DFT results

Within r2SCAN meta-GGA, tetragonal MgYAg2 (P4/mmm) is found to have a lattice parameter a of 3.466 angstrom, a cell parameter along the c axis of 7.021 angstrom, a density of 6.476 g/cm3, a mean distance to the closest neighbouring atom of 2.968 angstrom and a mean Ag–neighbor distance (14 nearest neighbors) of 3.216 angstrom. Within r2SCAN meta-GGA, rhombohedral Ba2LaNbO6 (R-3) (+1.6% biaxial strain parallel to (0001)) is found to have a lattice parameter a of 6.257 angstrom, a cell parameter along the c axis of 14.58 angstrom, a density of 6.073 g/cm3, a mean distance to the closest neighbouring atom of 2.202 angstrom, a shortest center-to-vertex distance in the Nb coordination polyhedron of 2.013 angstrom and a largest Nb–ligand distance in the first coordination shell of 2.013 angstrom. Within DFT (PBEsol), PrIrPt (Imma) is found to have a lattice parameter a of 5.319 angstrom, a lattice parameter b of 5.384 angstrom, a cell parameter along the c axis of 7.595 angstrom, a density of 16.13 g/cm3, a mean distance to the closest neighbouring atom of 2.824 angstrom and a shortest center-to-vertex distance in the Ir coordination polyhedron of 2.680 angstrom. orthorhombic Pb2SnS3 (Pmmn) was studied in DFT (PBEsol), where its lattice parameter a equals 4.138 angstrom, its lattice parameter b equals 12.42 angstrom, its cell parameter along the c axis equals 5.854 angstrom, its density equals 6.948 g/cm3, its mean distance to the closest neighbouring atom equals 2.870 angstrom and its mean Pb–neighbor distance (6 nearest neighbors) equals 2.942 angstrom. Within r2SCAN meta-GGA, tetragonal CaCuO2 (P4/mmm) (+1.6% biaxial strain parallel to (110)) is found to have a lattice parameter a of 3.852 angstrom, a cell parameter along the c axis of 3.215 angstrom, a density of 4.722 g/cm3, a mean distance to the closest neighbouring atom of 2.072 angstrom, a shortest center-to-vertex distance in the Cu coordination polyhedron of 1.926 angstrom and a largest Cu–ligand distance in the first coordination shell of 1.926 angstrom. Experimentally, unstrained CaCuO2 (tetragonal, P4/mmm) has a = 3.85, c = 3.16 Å. trigonal In2Ga2PSb3 (P3m1) ([0001] axis strained uniaxially by +1.6%) was studied in r2SCAN meta-GGA, where its lattice parameter a equals 4.347 angstrom, its cell parameter along the c axis equals 14.70 angstrom, its density equals 5.286 g/cm3, its mean distance to the closest neighbouring atom equals 2.664 angstrom, its shortest center-to-vertex distance in the In coordination polyhedron equals 2.583 angstrom and its largest In–ligand distance in the first coordination shell equals 2.831 angstrom. Within r2SCAN meta-GGA, trigonal ordered Sn0.5Ge1.5C (P3m1) (external pressure of 5 GPa) is found to have a lattice parameter a of 3.551 angstrom, a cell parameter along the c axis of 8.924 angstrom, a density of 6.143 g/cm3 and a mean distance to the closest neighbouring atom of 2.025 angstrom. monoclinic CsKAg2ZrS4 (P2) (-1.2% biaxial strain parallel to (010)) was studied in r2SCAN meta-GGA, where its lattice parameter a equals 6.056 angstrom, its lattice parameter b equals 6.135 angstrom, its cell parameter along the c axis equals 7.239 angstrom, its density equals 4.022 g/cm3, its mean distance to the closest neighbouring atom equals 2.685 angstrom and its shortest center-to-vertex distance in the S coordination polyhedron equals 2.418 angstrom. orthorhombic HfMoGe (Pnma) ([010] axis strained uniaxially by +1%) was studied in r2SCAN meta-GGA, where its lattice parameter a equals 6.948 angstrom, its lattice parameter b equals 3.566 angstrom, its cell parameter along the c axis equals 8.295 angstrom, its density equals 11.22 g/cm3, its mean distance to the closest neighbouring atom equals 2.629 angstrom and its shortest center-to-vertex distance in the Hf coordination polyhedron equals 2.756 angstrom. Within r2SCAN meta-GGA, tetragonal CuO (P42/mmc) ([001] axis strained uniaxially by -1.2%) is found to have a lattice parameter a of 2.909 angstrom, a cell parameter along the c axis of 5.064 angstrom, a density of 6.164 g/cm3, a mean distance to the closest neighbouring atom of 1.928 angstrom, a shortest center-to-vertex distance in the O coordination polyhedron of 1.928 angstrom and a largest O–ligand distance in the first coordination shell of 1.928 angstrom. In experiments on unstrained CuO (tenorite, C2/c), the density is 6.509 g/cm³ (X-ray). Within r2SCAN meta-GGA, chalcopyrite AgAlS2 ([001] axis strained uniaxially by -2%) is found to have a lattice parameter a of 5.776 angstrom, a cell parameter along the c axis of 10.14 angstrom, a density of 3.908 g/cm3, a mean distance to the closest neighbouring atom of 2.334 angstrom, a shortest center-to-vertex distance in the S coordination polyhedron of 2.256 angstrom and a largest S–ligand distance in the first coordination shell of 2.569 angstrom. Experimentally, unstrained AgAlS2 (chalcopyrite, I-42d) has a = 5.72, c = 10.13 Å and a density of 3.94 g/cm³. rhombohedral Sc3In2Al2N7 (R-3m) (-1% biaxial strain parallel to (0001)) was studied in HSE06 hybrid DFT, where its lattice parameter a equals 3.088 angstrom, its cell parameter along the c axis equals 53.81 angstrom, its density equals 5.791 g/cm3, its mean distance to the closest neighbouring atom equals 2.174 angstrom, its shortest center-to-vertex distance in the In coordination polyhedron equals 2.256 angstrom and its largest In–ligand distance in the first coordination shell equals 2.282 angstrom.